formula  symmetry  theory  result
IrPdSn2  Pmc21  r2SCAN  Ir 5d projected DOS at the Fermi level (states/eV per Ir atom) 0.25; Pd 4d projected DOS at the Fermi level (states/eV per Pd atom) 0.13; Sn 5s projected DOS at the Fermi level (states/eV per Sn atom) 0.051; Sn 5p projected DOS at the Fermi level (states/eV per Sn atom) 0.24
LaPtSb  P63mc  r2SCAN+rVV10  La 5d projected DOS at the Fermi level (states/eV per La atom) 0.35; La 4f projected DOS at the Fermi level (states/eV per La atom) 0.032; Pt 5d projected DOS at the Fermi level (states/eV per Pt atom) 0.055; Sb 5s projected DOS at the Fermi level (states/eV per Sb atom) 0.005; Sb 5p projected DOS at the Fermi level (states/eV per Sb atom) 0.078